Simulation summary

transition-state theory on RPBE//r2SCAN+rVV10 run on otherwise clean Si0.5Ge0.5(001)-2×1 with its in-plane lattice constant fixed to that of Si (strain −2.0%), reaction SiCl2* → SiCl* + Cl* (decomposition of an adsorbed fragment; the group's Cl moves to a surface Ge atom that is bonded to its site) bridging neighbouring atoms of two dimers in one row (Si and Si), 2.36 nm² slab cell (remark: r2SCAN+rVV10 missed its lab check on barriers; one random arrangement of the alloy; the reference surface relaxed to a lower form) finished: log10 of the rate coefficient for crossing the barrier, in s⁻¹, at 400 °C = 7.8, log10 of the rate coefficient for crossing the barrier, in s⁻¹, at 600 °C = 8.9, log10 of the rate coefficient for crossing the barrier, in s⁻¹, at 800 °C = 9.6, log10 of the rate coefficient for crossing the barrier, in s⁻¹, at 1000 °C = 10.1
transition-state theory on rev-vdW-DF2//r2SCAN+rVV10 run on otherwise clean (2×1)-Si(001) with a lone P atom right below the active site, reaction GeH3* → GeH2* + H* (decomposition of an adsorbed fragment; the group's H moves to a surface Si atom that is three or more bonds from its site, and its Ge atom bonds to a surface Si atom that is two bonds from its site) at the two atoms of one dimer (Si-GeH3 and Si-H), 2.36 nm² slab cell (remark: r2SCAN+rVV10 missed its lab check on barriers; a bare dimer is flat rather than buckled in some state; its electronic state is in doubt) finished: log10 of the rate coefficient for crossing the barrier, in s⁻¹, at 400 °C = 7.8, log10 of the rate coefficient for crossing the barrier, in s⁻¹, at 600 °C = 8.9, log10 of the rate coefficient for crossing the barrier, in s⁻¹, at 800 °C = 9.7, log10 of the rate coefficient for crossing the barrier, in s⁻¹, at 1000 °C = 10.2